DFT results

At the LDA level, a thin (010)-oriented layer of WTa (about 12 Å thick ({110} on the underlying cubic axes), with Ti for the outermost Ta) shows a density of states within about 0.2 eV of the Fermi level of 1.162 states/eV per atom and a largest spin moment on one atom of 0.000 μB.